We ran r²SCAN+rVV10 on the reaction O-H* + RuO4 → O-RuO3(OH)* on amorphous SiO2 after drying, with exposed, strained Si and a free OH coverage of 1.4 per nm² (1.45 nm² supercell) (remark: one patch of a glass that a learned potential made; the slab has a lower form) and found that its H–O separation at the saddle point for the bond that forms is 1.11 Å, its Ru–O separation at the saddle point for the bond that forms is 2.23 Å, its O–H separation at the saddle point for the bond that breaks is 1.33 Å and its lower bound on the saddle-point imaginary frequency is 776 cm⁻¹.
When an O atom (neighbours Zn at 1.94 Å (which has 5 O), Zn at 1.97 Å (4 O), Zn at 2.12 Å (4 O), In at 2.14 Å (4 O); 3.42 Å from the defect) at an O vacancy holding two H (charge +1; as H2; the missing O was bonded to 2 In and 2 Zn; nearest metals In at 2.1 Å, Zn at 2.3 Å, In at 2.6 Å, Zn at 3.0 Å and Ga at 3.4 Å) in amorphous In-Ga-Zn oxide (In:Ga:Zn = 1:1:2) is calculated with HSE06 on r²SCAN geometries (remark: not checked against measurements; a learned potential made the glass; it may ionize in a larger cell; this form is never the stable one in HSE06), the ¹⁷O isotropic hyperfine coupling constant is -88.0 MHz, the ¹⁷O hyperfine principal value (smallest in magnitude) is -73.0 MHz, the oxygen-17 principal hyperfine parameter A of intermediate magnitude is -74.0 MHz and the largest-magnitude principal value of the ¹⁷O hyperfine tensor is -117 MHz.
When an N atom (bonded to 2 C and Sn; one of 2 alike) of intact adsorbed Sn(NMe2)4 on Ir(111) with one fcc-bound O atom per four top-layer Ir atoms (2×2 periodicity) (adsorbed at an areal density of 0.98/nm²) is calculated with r²SCAN+rVV10 (remark: partly dissociated, with a bond stretched by over 18%), the d_N-C is 1.45 Å, the d_N-Sn is 2.06 Å and the z coordinate relative to the highest non-hydrogen atom of the slab without adsorbate is 3.0 Å.
We ran r²SCAN on an In atom (bonded to 5 O; 3.76 Å from the defect) at interstitial H (charge -1; as a hydroxyl; nearest metals Ga at 2.4 Å, Zn at 2.5 Å, Zn at 2.5 Å, In at 2.6 Å and Ga at 2.8 Å) in amorphous indium gallium zinc oxide with an atomic ratio of In:Ga:Zn = 1:2:1 (remark: such values missed their lab check, which had only other elements; a learned potential made the glass; metals trap two of the electrons, and in HSE06 such forms are almost never as stable as charge +1) and found that its C_Q (e²qQ/h) of ¹¹⁵In is -215 MHz and its EFG tensor asymmetry is 0.65.
We ran r²SCAN+rVV10 on the band of the N-H stretch of weakly hydrogen-bonded NH bonded to two Si (3 modes per cell) at the reacting site before the step N-H* + Hf(OMe)4 → N-Hf(OMe)3* + MeOH on β-Si3N4(0001) with 6.0 NH2 and 6.0 NH per nm² (1.5 nm² cell) (remark: not checked against measurements) and found that its IR intensity per cell with the field normal to the surface is 34 km/mol.
When CH2 adsorbed on Si-terminated tetragonal MoSi2(112) is calculated with rev-vdW-DF2, the net atoms-in-molecules (AIM) charge of the adsorbate is -1.21 e, the change in work function due to adsorption of one adsorbate per 1.24 nm² is -0.15 eV and the top harmonic vibrational frequency of the adsorbed species is 3010 cm⁻¹.
When an adlayer of CH3CH(CH3)O on Si/Ti-terminated C54-TiSi2(131) (axes a < b < c) (1.11 nm² cell) is calculated with rev-vdW-DF2 (remark: not checked against measurements), the adlayer energy of formation normalized per adsorbate, 0.9 adsorbates per nm², reference gases CH4, H2O and H2 is 0.16 eV, the adlayer energy of formation normalized per adsorbate, 1.8 adsorbates per nm², reference gases CH4, H2O and H2 is 0.13 eV, the adlayer energy of formation normalized per adsorbate, 2.7 adsorbates per nm², reference gases CH4, H2O and H2 is 0.10 eV, the adlayer energy of formation normalized per adsorbate, 3.6 adsorbates per nm², reference gases CH4, H2O and H2 is 0.28 eV, the adlayer energy of formation normalized per adsorbate, 4.5 adsorbates per nm², reference gases CH4, H2O and H2 is 0.49 eV and the adlayer energy of formation normalized per adsorbate, 5.4 adsorbates per nm², reference gases CH4, H2O and H2 is 0.83 eV.
When the aqueous cleavage of the P-O bond of PO(OH)2-OSi(OH)3 (a cluster model of phosphosilicate glass) by HF with H3O⁺ (microsolvated by 3 additional H2O, c(preassociated etchant) = 1 mol/L, competing associative path, not the lowest path found) is calculated with ωB97M-V/SMD//B3LYP-D4 (remark: this method missed its lab check), the Gibbs free energy of activation ΔG‡ at 25 °C for the greatest climb from the reactants or any previously reached minimum is 98.8 kJ mol⁻¹.